ωB97M-V/SMD//B3LYP-D4 with no outer waters predicts that [CoI2(H2O)4] in aqueous solution (spin-3/2 octahedral complex) has a HOMO energy of -8.554 eV, a LUMO energy (may be a diffuse state) of 0.493 eV, a continuum solvation energy of -131.8 kJ/mol and a dipole moment of 5.18 D.